Simulation summary

Al2GeO5 (Cmcm); PET-MAD-S 1.6+D3(BJ) (machine-learned potential); G_VRH 111.3 GPa; E_Hill 284.1 GPa; isotropic Poisson ratio (VRH) 0.276; v_L (polycrystal) 9.067 km s⁻¹; polycrystalline transverse sound velocity 5.041 km s⁻¹; Debye temperature from elastic constants 781.4 K
SrAg2Se2 (P-3m1, trigonal); MACE-MPA-0 (machine-learned potential); G_VRH 16.52 GPa; E_Hill 44.34 GPa; elastic stiffness constant C11 74.00 GPa; elastic stiffness constant C12 36.05 GPa; elastic stiffness constant C13 31.24 GPa; elastic stiffness constant C33 76.22 GPa